a-HfSiO4, reaction Si-O + HBr → Si-Br + H-O of one molecule with one Si-O bond, at one 1.61 Å bond picked for a low transition state, with the attacked Si bonded to 4 O, and the leaving O to 1 Si and 1 Hf at an angle of 109° to the bond, before the molecule comes | r2SCAN+rVV10 (remark: a learned potential made the glass) | atoms-in-molecules (AIM) charge on the Si undergoing attack 3.23 e | Bader charge on the leaving O atom -1.46 e
a-Zn2SiO4, reaction Si-O + H2 → Si-H + H-O of one molecule with one Si-O bond, bond length 1.6 Å, one bond selected for a low transition-state energy, attacked Si (CN: 4 O), leaving O (CN: 1 Si, 1 Zn) at 109° to the Si–O bond, molecule beside the bond, not yet reacted | r2SCAN+rVV10 (remark: a learned potential made the glass) | atoms-in-molecules (AIM) charge on the Si undergoing attack 3.22 e | Bader charge on the leaving O atom -1.49 e | AIM charge on the attacking hydrogen atom from the reactant molecule -0.10 e | Bader charge of the transferred hydrogen 0.13 e
organosilicate glass (SiCOH) with CH3/Si = 1/3 (Si30C10O55H30 model), reaction Si-CH3 + CH3OH → Si-OCH3 + CH4 of one molecule with one Si-CH3 bond, at one 1.83 Å bond picked for a low product, with the attacked Si bonded to 3 O and 1 C, and the leaving C to 3 H and 1 Si at angles of 110°, 111° and 112° to the bond, with the molecule beside it, before it reacts | r2SCAN+rVV10 (remark: the glass is a bond-switching model) | atoms-in-molecules (AIM) charge on the Si undergoing attack 3.15 e | Bader charge on the leaving C atom -0.74 e | AIM charge on the oxygen atom from the reactant molecule -1.18 e | Bader charge of the transferred hydrogen 0.62 e
silicon-rich hydrogenated amorphous silicon nitride (SiN:H) with 13% H (modelled as Si52N56H16), reaction Si-N + HCl → Si-Cl + H-N of one molecule with one Si-N bond, at one 1.71 Å bond picked as typical, with the attacked Si bonded to 4 N, and the leaving N to 3 Si at angles of 105° and 117° to the bond, at the transition state | r2SCAN+rVV10 (remark: the glass is a bond-switching model; the attacked bond doesn't fully break) | atoms-in-molecules (AIM) charge on the Si undergoing attack 3.08 e | Bader charge on the leaving N atom -2.18 e | AIM charge on the chlorine atom from the reactant molecule -0.55 e | Bader charge of the transferred hydrogen 0.40 e
a-Hf2Si2O5N2, reaction Si-O + H2 → Si-H + H-O of one molecule with one Si-O bond, at one 1.61 Å bond picked for a low transition state, with the attacked Si bonded to 3 O and 1 N, and the leaving O to 1 Si and 1 Hf at an angle of 97° to the bond, at the transition state | r2SCAN+rVV10 (remark: a learned potential made the glass; other bonds change too; the attacked bond doesn't fully break; a higher saddle may lie on the way) | atoms-in-molecules (AIM) charge on the Si undergoing attack 3.18 e | Bader charge on the leaving O atom -1.48 e | AIM charge on the attacking hydrogen atom from the reactant molecule -0.58 e | Bader charge of the transferred hydrogen 0.60 e
BPSG (Si28B6P4O75 model, Si:B:P = 14:3:2), reaction Si-O + HCl → Si-Cl + H-O of one molecule with one Si-O bond, product structure from scission of a representative 1.61 Å bond in a 150° Si–O–Si bridge, target Si originally bound to 4 O, departing O to 2 Si | r2SCAN+rVV10 (remark: the glass is a bond-switching model) | atoms-in-molecules (AIM) charge on the Si undergoing attack 3.21 e | Bader charge on the leaving O atom -1.45 e | AIM charge on the chlorine atom from the reactant molecule -0.75 e | Bader charge of the transferred hydrogen 0.65 e
a-Y2Si2O7, reaction Si-O + NH3 → Si-NH2 + H-O of one molecule with one Si-O bond, host alone without the guest molecule, one representative 1.67 Å bond in a 123° Si–O–Si linkage, with 4 O ligands on the Si to be attacked and 2 Si on the leaving O | r2SCAN+rVV10 (remark: a learned potential made the glass) | atoms-in-molecules (AIM) charge on the Si undergoing attack 3.22 e | Bader charge on the leaving O atom -1.66 e
amorphous SiC:H with a hydrogen content of 42 at.% (simulation cell Si40C44H60), reaction Si-H + CH3OH → Si-OCH3 + H2 of one molecule with one Si-H bond, at one 1.49 Å bond picked for a low transition state, with the attacked Si bonded to 1 H and 3 C, and the leaving H to 1 Si, at the transition state | r2SCAN+rVV10 (remark: the glass is a bond-switching model) | atoms-in-molecules (AIM) charge on the Si undergoing attack 2.81 e | Bader charge on the leaving H atom -0.57 e | AIM charge on the oxygen atom from the reactant molecule -1.32 e | Bader charge of the transferred hydrogen 0.54 e